| Crystal | Case | Method | Remark | ∫(ρ↑ − ρ↓) dV over the atom's Voronoi cell [electrons] |
|---|---|---|---|---|
| c-Si | interstitial Nb (Nb_i), charge 0, spin 1/2, about C3v symmetry, nucleus: Si with 4 Si at 2.31 to 2.35 Å, 4.84 Å from the atom with the most spin | DD-PBE0 on HSE06 geometries | sensitive to the k-mesh | 0.031 |